Calculated properties

In2CdSiAsP3 [Cm] by HSE06 => average distance between As and its 4 nearest neighbours 2.562 Å, average distance between P and its 4 nearest neighbours 2.490 Å
Cd2Si2PSb2As [C2] by HSE06 => average distance between As and its 4 nearest neighbours 2.562 Å, average distance between Sb and its 4 nearest neighbours 2.665 Å
AlGaIn2As4 [Cm] by HSE06 => average distance between As and its 4 nearest neighbours 2.553 Å
BaZrAsPO8 [Cm] by HSE06 => average distance between As and its 4 nearest neighbours 1.676 Å, average distance between P and its 4 nearest neighbours 1.536 Å
GaAl2SbAs2 [P1] by HSE06 => average distance between As and its 4 nearest neighbours 2.479 Å
B3As2N [Cmc21] by r2SCAN => average distance between As and its 4 nearest neighbours 2.074 Å
LuAsO4 [I41/amd] by r2SCAN (remark: doubtful: two programs disagree under PBEsol) => average distance between As and its 4 nearest neighbours 1.695 Å
In3Al3AsN4Sb [Cm] by r2SCAN => average distance between As and its 4 nearest neighbours 2.611 Å, average distance between N and its 4 nearest neighbours 2.057 Å